First-principles data

According to LAK on r²SCAN geometries, an H atom (neighbours Ga at 1.54 Å (which has 3 O); nearest O at 2.60 and 2.72 Å; H at 2.24 Å) at an O vacancy holding two H (charge 0; as two H on metals; the missing O was bonded to 2 In and 1 Ga; nearest metals In at 2.0 Å, Ga at 2.0 Å, In at 2.9 Å, Ga at 3.6 Å and Ga at 3.9 Å) in amorphous InGaZnO4 (a-InGaZnO4) (remark: such values missed their lab check, which had only other elements; a learned potential made the glass; includes a lasting rearrangement of the glass) has a quadrupole coupling C_Q of ²H of 0.085 MHz and a field-gradient asymmetry η of 0.11.